| formula | symmetry | functional | result |
|---|---|---|---|
| C8H12Br4Se | P-1 | r2SCAN+rVV10 | electron mass (at 13° from the normal to the ab plane) 0.96 m_e; electron mass (at 11° from b) 5.5 m_e; electron mass (at 3° from the normal to the bc plane) 14 m_e |
| AgYBaTe2S | Cmcm | r2SCAN+rVV10 | field gradient Vzz (Ag) -1.26 ×10²¹ V/m²; field gradient's asymmetry (Ag) 0.46; field gradient Vzz (Ba) -1.75 ×10²¹ V/m²; field gradient's asymmetry (Ba) 0.13; quadrupole coupling size (Ba) 9.98 MHz; highest NQR line (Ba) 5.00 MHz |
| RhNiGe2 | Pmn21 | r²SCAN | reflectance (450 nm) 51 %; reflectance (550 nm) 52 %; reflectance (633 nm) 54 %; reflectance (650 nm) 54 % |
| Al3ZnCr8 | P4/mmm | r²SCAN | elastic constant (C11) 231 GPa; elastic constant (C12) 64.1 GPa; elastic constant (C13) 55.9 GPa; elastic constant (C33) 192 GPa; elastic constant (C44) 137 GPa; elastic constant (C66) 140 GPa |
| NiSbP | P213 | r²SCAN | volume 16.8 Å³ per atom |
| Ni6Sb2P | P-62m | r²SCAN | resistivity times mean free path along worst axis 12.6 ×10⁻¹⁶ Ω m² |
| Zn4MgBa5 | P4/mmm | r²SCAN | interband ε2 (0.5 eV) 40; interband ε2 (0.75 eV) 31; interband ε2 (1 eV) 24; interband ε2 (1.25 eV) 16; interband ε2 (1.5 eV) 10; interband ε2 (2 eV) 13 |
| La4O3Br4 | Pmm2 | r2SCAN with spin–orbit coupling | valence spin splitting 0.00 meV; conduction spin splitting 0.00 meV |
| Al2Ru2Sc | P4/mbm | r²SCAN | width of hyperbolic range 0.00 eV; mean interband ε2 from 800 to 2500 nm 36 |
| MoZr2Ge6 | C222 | r²SCAN | field gradient Vzz (Zr) 3.11 ×10²¹ V/m²; field gradient's asymmetry (Zr) 0.14; quadrupole coupling size (Zr) 13.3 MHz; highest NQR line (Zr) 3.96 MHz; field gradient Vzz (Mo) -3.59 ×10²¹ V/m²; field gradient's asymmetry (Mo) 0.35 |
| Co2KSe2 | I4/mmm | r²SCAN | mean Bader basin volume (K) 20.5 Å³; mean Bader basin volume (Co) 12.8 Å³; mean Bader basin volume (Se) 29.2 Å³ |
| NpBaCl6 | R-3 | r2SCAN+rVV10 | calculated least direct gap 1.88 eV; calculated band gap with spin-orbit coupling 1.62 eV |
| VHf2Ba3O9 | C2/m | r2SCAN+U | electron mass (normal to the bc plane) 1.2 m_e; electron mass (along b) 3.4 m_e; electron mass (along c) 12 m_e |
| PaMn3O6 | P1 | r2SCAN+U | electron density of states mass 8.5 m_e; effective density of conduction states at 300 K 6.2e+20 per cm³; distance to the next conduction band of its spin 0.95 eV; hole mass 6.6 m_e; hole density of states mass 8.2 m_e; effective density of valence states at 300 K 5.9e+20 per cm³ |
| InAu5Sr | I-4m2 | r²SCAN | absorption of a small sphere in water (400 to 700 nm) 23 μm²/μm³; absorption of a small sphere in water (700 to 1350 nm) 4.3 μm²/μm³ |
| Ba3In2O5Te | P4/mmm | r²SCAN | electron mass (in the ab plane) 0.23 m_e; electron mass (along c) 0.19 m_e |
| C9H7FO2S | P-1 | r2SCAN+rVV10 shifted to the HSE06 gap | refractive index at long wavelengths 1.75; electronic permittivity 3.07; refractive index at 589 nm 1.79; birefringence at long wavelengths 0.402; birefringence at 589 nm 0.446; Abbe number 28 |
| RhYLa2 | Pnma | r²SCAN | mean Bader basin volume (La) 31.1 Å³; mean Bader basin volume (Y) 25.5 Å³; mean Bader basin volume (Rh) 33.5 Å³ |
| Ni6MgSi6 | P6/mmm | r²SCAN | unscreened plasma energy of free electrons 4.11 eV; least unscreened plasma energy over polarisations 3.14 eV; lowest plasmon 20.43 eV; plasmonic quality −ε1/ε2 at 633 nm 0.02; sunlight absorbed by an opaque piece 46 %; daylight through a 10 nm film 30 % |
| MgAu10 | C2/m | r²SCAN | interband ε2 (3 eV) 8.6; interband ε2 (5 eV) 4.4 |
| Ba9As4S15 | R3m | r2SCAN+rVV10 | electron effective mass 1.40 electron masses |
| weberite Cd2Sb2O7 | - | r²SCAN | electron density of states mass 0.23 m_e; effective density of conduction states at 300 K 2.7e+18 per cm³; distance to the next conduction band 3.29 eV; hole mass 2.2 m_e; hole density of states mass 2.1 m_e; effective density of valence states at 300 K 7.7e+19 per cm³ |
| Ti2Ba3O7 | I4/mmm | HSE | calculated least direct gap 3.42 eV; calculated band gap with spin-orbit coupling 3.39 eV |
| Zn2Ir2CaB | P4/mmm | r²SCAN | states at the Fermi level 0.31 per eV per atom |